First-principles data

The neutral Co self-interstitial in CoGa5U in P4/mmm (28-atom host supercell) was studied in DFT-PBEsol (remark: doubtful), where its net spin moment of the cell equals 1.289 μB.
the HfIrSn(110) surface in F-43m (6.7 Å thick film) was studied in hybrid DFT (HSE06), where its work function equals 4.11 eV.
Within PET-OMat-S (machine-learned potential), neutral C in an interstitial position in AgMg2Y in F-43m (32 atoms per supercell, pure elements as reference) is found to have a formation energy of 1.14 eV.
Within MACE-MPA-0 (machine-learned potential), Li3PSO3 in Cm is found to have a volume of 12.4 Å³/atom.
Within DFT-PBEsol, As2CaRhRu in I-4m2 is found to have a lowest optical phonon at the zone centre (negative if imaginary) of 127.6 cm⁻¹.
Ag2SbTe2Se in Cmc21 was studied in DFT (r2SCAN), where its lowest optical phonon at the zone centre (negative if imaginary) equals 19.28 cm⁻¹.
Within DFT (r2SCAN), the (10-10) surface of Sc3NiGa3Ge2 in P-62m (11.4 Å film) is found to have a surface energy of 1.02 J/m2.
S-site Cl (site 1 of 2) in PtS2SnTe2 in P3m1 (1 of 8 replaced) was studied in vdW-DF, where its density of states within about 0.4 eV of the Fermi level equals 0.395 states/eV per atom.
Within DFT-PBEsol, the Al2WZn(100) surface in I-4m2 (3.7 Å thick film) is found to have a surface energy of 2.31 J/m2.
Pd-site Pt in Al4Ir3La2Pd in P-4m2 (1 of 4 replaced) was studied in TM (remark: doubtful: it includes the strain energy of another functional's geometry), where its substitution energy equals -0.53 eV.
A (11-20) film of PdTe (about 10 Å thick) was studied in TM, where its work function equals 4.62 eV.
Within HISS, Se-site Cl (8-fold site) in Pd3Se2 in Cmcm (1 of 12 replaced) is found to have a density of states within about 0.4 eV of the Fermi level of 0.409 states/eV per atom.
Sr2FeAuO6 in R-3 was studied in hybrid DFT (HSE06) (remark: not the ground state), where its theoretical widest gap near the Fermi level equals 1.292 eV, its theoretical gap between filled and empty levels equals 1.292 eV and its largest spin moment on one atom equals 4.112 μB.
the La2PPd6(0001) surface in R-3m (11.3 Å thick film) was studied in DFT-PBEsol, where its theoretical band gap equals 0.00 eV.
The (001) surface of RuAs3 in P-1 (11.6 Å film) was studied in hybrid DFT (HSE06) (remark: doubtful), where its work function equals 4.82 eV.
Within PBEsol+DMFT, Cr-site In in cubic chromium(III) nitride (1 of 16 replaced) (remark: not the ground state) is found to have a largest lasting moment of a d shell in the paramagnet of 2.679 μB and a largest instantaneous moment of a d shell of 2.928 μB.
Within PBEsol+SOC, Sb-site Fe in tetradymite-type Sb2SeTe2 in R-3m (1 of 14 replaced) (remark: doubtful: the moment doesn't fit the electron count, so bands are partly filled on this k-mesh) is found to have a net spin moment of the cell of 4.886 μB, a largest spin moment on one atom of 3.368 μB and a largest orbital moment on one atom, in size of 0.110 μB.
Within DFT-PBEsol, the ordered Si0.5Ge0.5(010) surface in P2_1/m (H-terminated 3.9 Å slab) is found to have a theoretical band gap of 2.06 eV. When Si0.5Ge0.5 (alloy, amorphous) is measured, the optical gap is 1.43 eV (film, hydrogenated a-Si,Ge:H, about 50 at.% Ge, magnetron sputtered, Tauc plot).
Within SCAN0, Cd7SSe2Te4 in Cm is found to have a theoretical widest gap near the Fermi level of 2.074 eV and a theoretical gap between filled and empty levels of 2.074 eV.
A neutral Nb-site vacancy in NbPRh in Pnma (24-atom host supercell) was studied in DFT (r2SCAN), where its density of states within about 0.4 eV of the Fermi level equals 0.474 states/eV per atom.
Fe2Ni5 in C2/c was studied in DFT-PBEsol, where its longitudinal speed of sound in a polycrystal equals 6.149 km/s, its transverse speed of sound in a polycrystal equals 3.195 km/s and its elastic Debye temperature equals 484.1 K.
Within DD-r2SCANH, a neutral Sn-site vacancy in AlBaHSn in P3m1 (36-atom host supercell) is found to have a largest spin moment on one atom of 0.112 μB.
the Co4FeNi7(001) surface in P-1 (18.0 Å thick film) was studied in r2SCAN+rVV10, where its magnetic moment equals 1.27 μB/atom.
Within DFT (r2SCAN), a two-dimensional (2D) nanosheet of GeI4Pb in C2/m (layer count 3) is found to have an ionization potential of 6.23 eV.
Within DFT (r2SCAN), the AlBaCu2(010) surface in Pmmn (10.4 Å thick film) is found to have a work function of 3.27 eV.
Within hybrid DFT (HSE06), Hf5Ga2C3 in C2/m is found to have a density of states within about 0.4 eV of the Fermi level of 0.216 states/eV per atom.
the BaCrF8Sr2(110) surface in P-1 (7.1 Å thick film) was studied in DFT-PBEsol, where its surface energy equals 0.30 J/m2.
Within hybrid DFT (HSE06), Ga-site Pb (next to 12 Ga) in Ga7Hf in Fm-3m (1 of 28 replaced) is found to have a density of states within about 0.4 eV of the Fermi level of 0.383 states/eV per atom.
Within DFT (r2SCAN), a neutral Pd-site vacancy (3-fold site) in Pd4Sb4Sr3 in Immm (33 atoms per supercell, pure elements as reference) is found to have a formation energy of 1.03 eV.
Ni4P2Yb in P4_2/mnm was studied in hybrid DFT (HSE06), where its density of states within about 0.4 eV of the Fermi level equals 0.512 states/eV per atom.
Within rVV10, a neutral Sb vacancy (site 1 of 2) in VSb2Se4 in C2/m (28-atom cell) (remark: doubtful: it relaxed to a cell whose proportions differ from the given one's by over 8%) is found to have a density of states within about 0.4 eV of the Fermi level of 0.443 states/eV per atom, a spin polarisation near the Fermi level of 95.46 %, a net spin moment of the cell of 9 μB and a largest spin moment on one atom of 2.333 μB.
Within DFT (r2SCAN), F substituting for N in Ti4N in Pm-3m (12.5% F) is found to have a lattice constant a of 4.166 Å, a mean distance from the doped site to its 6 nearest neighbours of 2.150 Å and a change in volume per atom of 0.544 %.